Computed values

Compound	System	Theory	Remark	Energy of the proposed path's top less that on the clean surface, both relative to the gas [eV]
reaction H2O2* → 2 OH* on Ir(111) precovered with 1.9 (MeCp) per nm²	slab cell with a surface area of 1.61 nm²	r2SCAN+rVV10//rev-vdW-DF2	the same calculation in rev-vdW-DF2 missed its lab check on clean surfaces' barriers; no saddle was found on the path; the clean surface's cell may differ in width	-0.11